Calculations on an In_Mg center in Cd2 Mg1 Se3 [P2_1, #4] (1/4 substitution) with r2SCAN yield a substitution energy E_sub of 2.49 eV.